DFT results

Compound & Space group & System & Theory & Remark & Result \\
\hline
ZnO (P63mc) with Mo on 6.25% of the Zn sites (2.6×10²¹ cm⁻³) & - & periodic array of neutral dopants, at the undoped r2SCAN lattice, site symmetry m, no spin-orbit coupling & r²SCAN & not checked against measurements; another form is close in energy, and other methods may prefer it & shift of the valence band maximum on doping, referenced to the host atomic cores -0.038 eV; VBM spectral weight 67 %; fraction of the valence band edge state on molybdenum 0.3 %; exchange splitting of the valence band maximum (minority minus majority spin) 0.014 eV; doping-induced conduction band edge shift (aligned at the host cores) -0.104 eV; remaining spectral weight at the bottom of the conduction band 76 % \\
α-quartz SiO2(0001) at a coverage of 9.7 F nm⁻² & - & etch step (*O)2SiF2 + HF(g) + H2O(g) → (*O)SiF3 + *OH + H2O(g) (HF breaking the Si-O back bond, with H2O as the proton's relay), 1.44 nm² cell & HSE06-D3(BJ)//r2SCAN+rVV10 & one edge is a state of the slab's back & calculated initial thin-slab band gap including surface states 7.75 eV; vacuum-aligned HOMO level of the starting slab -10.33 eV; slab LUMO energy vs. vacuum before the reaction step -2.58 eV \\
one palladium atom incorporated on the aluminum sublattice in the outermost plane of the aluminum-terminated (110) face of Al3Ta & - & - & r2SCAN+rVV10 on rescaled rev-vdW-DF2 geometries & the same calculation in rev-vdW-DF2 missed its lab check on pure metals & substitutional energy of Pd at the Al site (μ_Pd and μ_Al from the pure solids) -0.14 eV; E_seg (vs. equivalent site 5.3 Å deep, negative when this site is preferred) -0.02 eV \\
InAlP2 & P-4m2 & Sn on P's site & r2SCAN with HSE06 band edges & this method missed its lab check & charge-state transition level (+1/0) referenced to the VBM 0.48 eV; charge-state transition level (+1/0) under the CBM 1.79 eV; charge-state transition level (0/−1) referenced to the VBM 0.98 eV; charge-state transition level (0/−1) under the CBM 1.29 eV \\
glassy Si2N2O & - & reaction Si-O + CH3OH → Si-OCH3 + H-O of one molecule with one Si-O bond, at one 1.63 Å bond picked for a low transition state and for a low product, with the attacked Si bonded to 3 O and 1 N, and the leaving O to 2 Si at an angle of 120° to the bond & r2SCAN on r2SCAN+rVV10 geometries & barely checked against measurements; a learned potential made the glass; probably about 0.2 eV too low, to judge by coupled cluster on molecules; the attacked bond doesn't fully break & transition state energy E_TS (referenced to the free gas and pristine glass) 0.83 eV; energy barrier relative to the most stable pre-reaction complex at the bond 1.02 eV \\
amorphous SiO2 (OH/Si = 1/6, modeled as Si36O75H6) & - & reaction Si-O + H2S → Si-SH + H-O of one molecule with one Si-O bond, at one 1.61 Å bond picked as typical, with the attacked Si bonded to 4 O, and the leaving O to 2 Si at an angle of 150° to the bond, at the transition state & r2SCAN+rVV10 & the glass is a bond-switching model & wavenumber of the imaginary mode with the remaining glass immobilised 58 cm^-1; d(Si–O) between the attacked and leaving atoms 2.01 Å; d(Si–S) between the attacked atom and the S from the molecule 2.29 Å; distance d(S–H) between the molecule's S and the H being transferred 2.32 Å; r(leaving O···transferred H) 0.99 Å \\
solid Fe(C11H5F6N3)(hfac)2 (C11H5F6N3 has SMILES FC(F)(F)c1cc(C(F)(F)F)nc(-c2ccccn2)n1) & - & molecular crystal, space group P21/c, 4 formula units per primitive cell & PBE0-D4//rev-vdW-DF2 & the same calculation in rev-vdW-DF2 missed its lab check on differences between like compounds & E_sub (no ZPE or thermal corrections) 151.0 kJ mol⁻¹; heat of sublimation at 298 K (approximated as static energy − 2RT) 146.0 kJ mol⁻¹; dispersion component (D4) of the static energy of sublimation 156.1 kJ mol⁻¹ \\
free-standing ZrO2 slab (parent phase: monoclinic P21/c, orientation: (-111), cation layers: 6) & - & 2×1 cell, bare, doped with 2 Al for Zr and 1 O vacancy per 89 Å² cell, dopants in the outermost cation layer & r2SCAN+rVV10 & this method missed its lab check & E_seg (referenced to the film center, negative if favorable) -1.002 eV per Al \\